When a-Al$_{0.5}$La$_{0.3}$Y$_{0.13}$Ti$_{0.07}$O$_{1.535}$ is calculated with r2SCAN+rVV10 (remark: a learned potential made the glass; this method failed its lab check; its conductivities tend to be low), the Allen-Feldman thermal conductivity at 600 K is 0.997 W/(m·K).
We ran HSE06 on the H interstitial (H$_\text{i}$) in a-N-Si (42.9 at.% Si, balance N) (mean over sites) (remark: this method failed its lab check in oxides; a learned potential made the glass) and found that its ε(+/-) − E$_{v}$ is 2.35 eV and its E$_{c}$ − ε(+/-) is 1.86 eV.
We ran r2SCAN+rVV10 on amorphous Ge45S55 (remark: a learned potential made the glass; this method failed its lab check; its conductivities tend to be low) and found that its Allen-Feldman thermal conductivity at 600 K is 0.259 W/(m·K).
When a-Ga$_{0.39}$Sn$_{0.32}$In$_{0.29}$O$_{1.66}$ is calculated with r2SCAN+rVV10 (remark: a learned potential made the glass), the c$_{v}$ (harmonic, 500 K) is 0.474 J g⁻¹ K⁻¹ and the c$_{v}$ (harmonic, 600 K) is 0.490 J g⁻¹ K⁻¹.
We ran r2SCAN+rVV10 on a-Ge$_{40}$Se$_{18}$Te$_{42}$ (remark: a learned potential made the glass; its conductivities tend to be high) and found that its glass-limit thermal conductivity at 300 K from Cahill's formula is 0.28 W/(m·K), its high-temperature amorphous limit of thermal conductivity (Cahill–Pohl) is 0.28 W/(m·K), its v$_{L}$ is 2.40 km s⁻¹ and its transverse sound speed c$_{T}$ is 1.32 km s⁻¹.
We ran r²SCAN on B$_{16}$Co$_{38}$Fe$_{46}$ metallic glass (remark: a learned potential made the glass) and found that its material density is 7.85 g/cc.
When amorphous Si65Ta13Y12Al10 oxide is calculated with r²SCAN (remark: a learned potential made the glass), the energy of formation per atom is -3.026 eV per atom.
When a-As$_{46}$Se$_{54}$ is calculated with r2SCAN+rVV10 (remark: a learned potential made the glass; its conductivities tend to be high), the glass-limit thermal conductivity at 300 K from Cahill's formula is 0.27 W/(m·K), the high-temperature amorphous limit of thermal conductivity (Cahill–Pohl) is 0.28 W/(m·K), the v$_{L}$ is 2.28 km s⁻¹ and the transverse sound speed c$_{T}$ is 1.20 km s⁻¹.